Within GW (G₀W₀@r²SCAN), Mg$_3$Al$_2$GeO$_8$ [Cm, #8] is found to have a calculated maximum bandgap in the neighbourhood of the Fermi energy of 5.517 eV and a calculated ε(lowest unoccupied) − ε(highest occupied) of 5.517 eV.
Within TASK, Cd4SeSTe2 [I-4, #82] is found to have an electron effective mass m* of 0.15 mₑ.